Simulation summary

Task: estimate the HSE06-D3(BJ)//r2SCAN+rVV10 result for the ligand transfer F* + SiI4 → I* + SiFI3, which hands I to a top Hf atom (originally bonded to 6 F) on HfF₄(100) slab (1.52 nm^2 surface supercell) (remark: r2SCAN+rVV10 missed its lab check on barriers; the product has a lower form).
Answer: overall activation energy with desorption included, taken as the largest climb from any state to a later one 1.03 eV

Q: What does rev-vdW-DF2 give for inward diffusion of O at the Ru(10-11) surface (the most weakly bound atom of an adsorbed layer of 10.6 O atoms/nm² (7 per cell), with the others left on the surface, from its most stable site up to 2.15 Å deep to that 2.15 to 4.3 Å deep) (remark: not checked against measurements; a host atom moved far off its site)?
A: The overall electronic energy barrier (w/o ZPVE) is 2.00 eV, the change in the energy barrier on including zero-point energy is 0 eV and the rate prefactor ν at 300 °C is 5.8e+12 s⁻¹.

Task: estimate the ωB97M-V//r2SCAN+rVV10 result for the ligand transfer F* + AlCl(CH3)2 → CH3* + AlFCl(CH3), which hands CH3 to the added Al atom (originally bonded to 5 F) on α-AlF₃(011̄2) with one extra AlF₃ formula unit (1.92 nm^2 surface supercell) (remark: r2SCAN+rVV10 missed its lab check on barriers; a higher saddle may lie on the way; a more strongly bound state lies off this path; the barrier may be largely the molecule's release from another site).
Answer: overall activation energy with desorption included, taken as the largest climb from any state to a later one 2.03 eV

Q: What does r2SCAN+rVV10 give for the etch step *TiI2 + *I → TiI3(g) (the Ti is an adatom, and takes I from the terrace) on Ti(0001) with a terrace I coverage of 3.4 nm⁻² (1.19 nm^2 surface supercell) (remark: not checked against measurements; r2SCAN+rVV10's magnetism here may be an artefact; the open-shell product is less sure; the saddle may be that of another motion)?
A: The overall activation energy with desorption included, taken as the largest climb from any state to a later one is 5.68 eV.

Q: What does rev-vdW-DF2 give for F diffusion into the W(110) surface (initial state: most stable surface site, final state: most stable subsurface site down to 2.15 Å, moving atom: the most weakly adsorbed of 6 F per cell (10.5 nm⁻²), others remain adsorbed) (remark: not checked against measurements; the saddle leads to a state with another adatom moved)?
A: The overall electronic energy barrier (w/o ZPVE) is 5.20 eV, the change in the energy barrier on including zero-point energy is 0 eV and the rate prefactor ν at 300 °C is 2.9e+12 s⁻¹.

Q: What does RPBE//r2SCAN+rVV10 give for the ligand transfer F* + GeCl4 → Cl* + GeFCl3, which hands Cl to a top Zn atom (originally bonded to 4 F and 1 O) on fluorinated wurtzite ZnO(10-10), with 11.9 F per nm² (1.34 nm² cell) (remark: r2SCAN+rVV10 missed its lab check on barriers; a more strongly bound state lies off this path; the surface is metastable, as it has a lower form)?
A: The overall activation energy with desorption included, taken as the largest climb from any state to a later one is 1.04 eV.